DFT results

According to the study of doping limits (r2SCAN+rVV10, against HSE06's band edges), LiTlMgZnS4 (space group I-4, No. 82) has a p-type doping limit above the valence-band top of 1.12 eV, a n-type doping limit below the conduction-band bottom of 0.89 eV and a lower doping limit of 0.89 eV.
At the the study of doping limits (r2SCAN, against HSE06's band edges) level, Cd2ZnSe3 (space group Cc, No. 9) shows a p-type doping limit above the valence-band top of -0.22 eV and a n-type doping limit below the conduction-band bottom of -0.76 eV.
According to the study of doping limits (r2SCAN+rVV10, against HSE06's band edges), BaIn2Se4 (space group Pnma) has a p-type doping limit above the valence-band top of 0.29 eV and a n-type doping limit below the conduction-band bottom of -0.43 eV.
According to the study of doping limits (r2SCAN+rVV10, against HSE06's band edges), In2Ga3AlAs6 (space group Pmn21) has a p-type doping limit above the valence-band top of -0.85 eV and a n-type doping limit below the conduction-band bottom of -0.39 eV.
At the the study of doping limits (r2SCAN, against HSE06's band edges) level, rutile SnO2 shows a p-type doping limit above the valence-band top of 0.58 eV and a n-type doping limit below the conduction-band bottom of -2.52 eV.
At the the study of doping limits (r2SCAN+rVV10, against HSE06's band edges) level, NaLiCd2Al2F12 (space group P312) shows a p-type doping limit above the valence-band top of 1.00 eV.
At the the study of doping limits (r2SCAN, against HSE06's band edges) level, PtSbP (space group P213) shows a p-type doping limit above the valence-band top of -1.07 eV and a n-type doping limit below the conduction-band bottom of -0.94 eV.
According to the study of doping limits (r2SCAN+rVV10, against HSE06's band edges), Bi2Se2S (space group R-3m, No. 166) has a p-type doping limit above the valence-band top of -0.10 eV and a n-type doping limit below the conduction-band bottom of -0.37 eV.
At the the study of doping limits (r2SCAN+rVV10, against HSE06's band edges) level, K2S (space group Fm-3m, No. 225) shows a p-type doping limit above the valence-band top of 0.62 eV and a n-type doping limit below the conduction-band bottom of -0.58 eV.
According to the study of doping limits (r2SCAN+rVV10, against HSE06's band edges), SrCaSn (space group Pnma) has a p-type doping limit above the valence-band top of -0.68 eV and a n-type doping limit below the conduction-band bottom of -0.78 eV.
At the the study of doping limits (r2SCAN, against HSE06's band edges) level, MgZnGa4Te8 (space group P-4, No. 81) shows a p-type doping limit above the valence-band top of 0.68 eV, a n-type doping limit below the conduction-band bottom of 0.56 eV and a lower doping limit of 0.56 eV.
At the the study of doping limits (r2SCAN, against HSE06's band edges) level, GeSi7 (space group Pmn21) shows a p-type doping limit above the valence-band top of -1.48 eV and a n-type doping limit below the conduction-band bottom of -1.21 eV.
According to the study of doping limits (r2SCAN, against HSE06's band edges), half-Heusler ZrNiSn (space group F-43m) has a p-type doping limit above the valence-band top of -0.47 eV and a n-type doping limit below the conduction-band bottom of -1.02 eV.
At the the study of doping limits (r2SCAN, against HSE06's band edges) level, MgCdS2 (space group P-4m2, No. 115) shows a p-type doping limit above the valence-band top of 0.26 eV and a n-type doping limit below the conduction-band bottom of -0.46 eV.
At the the study of doping limits (r2SCAN, against HSE06's band edges) level, Mg2PtO4 (space group Imma) shows a p-type doping limit above the valence-band top of 0.35 eV, a n-type doping limit below the conduction-band bottom of 0.90 eV and a lower doping limit of 0.35 eV.
At the the study of doping limits (r2SCAN, against HSE06's band edges) level, Ba2GaSbO6 (space group Fm-3m, No. 225) shows a p-type doping limit above the valence-band top of 1.63 eV and a n-type doping limit below the conduction-band bottom of -1.19 eV.
At the the study of doping limits (r2SCAN, against HSE06's band edges) level, KYTe2 (space group R-3m) shows a p-type doping limit above the valence-band top of -0.34 eV and a n-type doping limit below the conduction-band bottom of -0.77 eV.
At the the study of doping limits (r2SCAN, against HSE06's band edges) level, Ba15Sc16Ir4O45 (space group P1) shows a p-type doping limit above the valence-band top of -0.43 eV and a n-type doping limit below the conduction-band bottom of 2.09 eV.
According to the study of doping limits (r2SCAN, against HSE06's band edges), MgAl2GeP4 (space group Pmn21) has a p-type doping limit above the valence-band top of 0.86 eV, a n-type doping limit below the conduction-band bottom of 0.49 eV and a lower doping limit of 0.49 eV.
At the the study of doping limits (r2SCAN, against HSE06's band edges) level, AgZn2GaS4 (space group I-42m) shows a p-type doping limit above the valence-band top of 0.62 eV, a n-type doping limit below the conduction-band bottom of 0.82 eV and a lower doping limit of 0.62 eV.
According to the study of doping limits (r2SCAN+rVV10, against HSE06's band edges), Ge3SbN3S3 (space group P63, No. 173) has a p-type doping limit above the valence-band top of 0.89 eV, a n-type doping limit below the conduction-band bottom of 1.00 eV and a higher doping limit of 1.00 eV.
At the the study of doping limits (r2SCAN, against HSE06's band edges) level, In3Ga2Al4As9 (space group Imm2) shows a p-type doping limit above the valence-band top of -0.44 eV and a n-type doping limit below the conduction-band bottom of -0.38 eV.
According to the study of doping limits (r2SCAN, against HSE06's band edges), CdSiN2 (space group I-42d, No. 122) has a p-type doping limit above the valence-band top of 0.32 eV, a n-type doping limit below the conduction-band bottom of -0.04 eV and a higher doping limit of 0.32 eV.
At the the study of doping limits (r2SCAN, against HSE06's band edges) level, In3GaO6 (space group R3) shows a p-type doping limit above the valence-band top of 1.22 eV and a n-type doping limit below the conduction-band bottom of -1.59 eV.
At the the study of doping limits (r2SCAN, against HSE06's band edges) level, NiAs-type BaO (space group P63/mmc) shows a p-type doping limit above the valence-band top of 0.14 eV and a n-type doping limit below the conduction-band bottom of -0.40 eV.
According to the study of doping limits (r2SCAN, against HSE06's band edges), Na3AuO2 (space group Ibam, No. 72) has a p-type doping limit above the valence-band top of -1.83 eV and a n-type doping limit below the conduction-band bottom of 1.02 eV.
According to the study of doping limits (r2SCAN, against HSE06's band edges), Y2O2(O2) (space group C2/m, No. 12) has a p-type doping limit above the valence-band top of 0.15 eV.
According to the study of doping limits (r2SCAN+rVV10, against HSE06's band edges), KAgCuNbSe4 (space group Ama2, No. 40) has a p-type doping limit above the valence-band top of 0.10 eV, a n-type doping limit below the conduction-band bottom of 0.97 eV and a lower doping limit of 0.10 eV.
At the the study of doping limits (r2SCAN+rVV10, against HSE06's band edges) level, AgI (space group I4/mmm) shows a p-type doping limit above the valence-band top of -0.49 eV.
At the the study of doping limits (r2SCAN, against HSE06's band edges) level, LN-type ZnSnO3 shows a p-type doping limit above the valence-band top of 1.81 eV and a n-type doping limit below the conduction-band bottom of -0.87 eV.
At the the study of doping limits (r2SCAN, against HSE06's band edges) level, CuZnScO3 (space group R3m) shows a p-type doping limit above the valence-band top of -0.04 eV and a n-type doping limit below the conduction-band bottom of 1.37 eV.
At the the study of doping limits (r2SCAN, against HSE06's band edges) level, La3CuO3Se2 (space group P4/nmm, No. 129) shows a p-type doping limit above the valence-band top of -0.56 eV and a n-type doping limit below the conduction-band bottom of 1.99 eV.